Crystal  System  Method  Remark  Result
clean Ru(0001)  reaction HfCl4 → HfCl3* + Cl* at a full inhibitor layer of trichloro(propyl)silane (bound by Si(nPr)Cl3 → SiC3H7Cl* + 2 Cl*; 1.3 per nm²), less one molecule per cell,, A = 1.57 nm² per cell  r2SCAN+rVV10  an unconfirmed saddle; the inhibitors move aside, over an unknown barrier  Bader atomic charge of the Hf atom taking part in the reaction, at the transition state 2.07 e; Bader atomic charge of the Cl atom taking part in the reaction, at the transition state -0.56 e
amorphous HfO2 surface bearing 6.7 OH groups per nm²  reaction SiH4 → SiH3* + H*, A = 1.19 nm² per cell  r2SCAN+rVV10  one patch of a glass that a learned potential made; other bonds change too; the saddle covers only part of the step  Bader atomic charge of the Hf atom taking part in the reaction, at the transition state 2.65 e; Bader atomic charge of the O atom taking part in the reaction, at the transition state -1.51 e; Bader atomic charge of the Si atom taking part in the reaction, at the transition state 2.91 e; Bader atomic charge of the H atom taking part in the reaction, at the transition state -0.63 e
SiO2(101) surface in the α-cristobalite phase with a silanol number of 4.9 OH/nm² (single silanols)  etch step (*O)2HfF2 + HF(g) → (*O)HfF3 + *OH (HF breaking the Hf-O back bond; once the site has reacted with 1 HF; Hf in place of the reacting Si atom; the site also has a dative bond to *OH), simulation cell of 1.63 nm²  r2SCAN+rVV10  the saddle covers only part of the step; charges from the smooth valence density  atoms-in-molecules charge on the reacting hafnium atom in the transition structure 2.74 e; atoms-in-molecules charge on the reacting oxygen atom in the transition structure -1.47 e; atoms-in-molecules charge on the reacting fluorine atom in the transition structure -0.75 e; atoms-in-molecules charge on the reacting hydrogen atom in the transition structure 0.70 e
bare Mo(110)  reaction Hf(NMe2)4 → Hf(NMe2)3* + NMe2* (Hf(NMe2)4 = tetrakis(dimethylamido)hafnium) at a full inhibitor layer of acetylacetone (enol) (bound by Hacac → C5H7O2* + ½ H2; 3.3 per nm²), less one molecule per cell,, 1.54 nm² cell  r2SCAN+rVV10  an unconfirmed saddle  Bader atomic charge of the Hf atom taking part in the reaction, at the transition state 2.44 e; Bader atomic charge of the N atom taking part in the reaction, at the transition state -1.21 e
α-Al2O3(0001), hydroxylated, 15.3 bridging OH groups/nm²  reaction O-H* + O-Hf(OH)3* → (O)2Hf(OH)2* + H2O (condensation; following O-H* + HfCl4 → O-HfCl3* + HCl and then O-HfCl3* + H2O → O-HfCl2(OH)* + HCl and then O-HfCl2(OH)* + H2O → O-HfCl(OH)2* + HCl and then O-HfCl(OH)2* + H2O → O-Hf(OH)3* + HCl; the grafted Hf is bonded to one O and two OH of the surface), A = 1.37 nm² per surface cell  r2SCAN+rVV10  -  Bader atomic charge Q(Hf) of the reacting atom in the transition-state structure 2.74 e
bare NiSi(010), in the setting Pnma, whose b is the shortest axis  reaction HfCl4 → HfCl3* + Cl* at a full inhibitor layer of (dimethylamino)trimethylsilane (bound by SiMe3(NMe2) → SiC5H14N* + ½ H2; 0.9 per nm²), 1.13 nm² cell  r2SCAN+rVV10  the slab has a lower form  Bader atomic charge of the Hf atom taking part in the reaction, at the transition state 2.11 e; Bader atomic charge of the Cl atom taking part in the reaction, at the transition state -0.68 e
(100) surface of HfF4  ligand transfer F* + SiHCl(CH3)2 → Cl* + SiHF(CH3)2, which hands Cl to a top Hf atom (originally bonded to 6 F), surface area of 1.52 nm² per cell  r2SCAN+rVV10  -  qTS(Hf) of the reacting atom (Bader) 2.89 e; qTS(F) of the reacting atom (Bader) -0.79 e; qTS(Si) of the reacting atom (Bader) 2.87 e; qTS(Cl) of the reacting atom (Bader) -0.64 e
amorphous Si3N4 film surface with NH2 and NH site densities of 4.3 and 4.3 nm⁻², respectively  reaction N-H* + Hf(NMe2)4 → N-Hf(NMe2)3* + HNMe2 (Hf(NMe2)4 = tetrakis(dimethylamido)hafnium) at a full inhibitor layer of butanal (bound by butanal → C4H8O*; 0.9 per nm²), A = 1.16 nm² per cell  r2SCAN+rVV10  one patch of a glass that a learned potential made; the slab has a lower form  Bader atomic charge of the Hf atom taking part in the reaction, at the transition state 2.50 e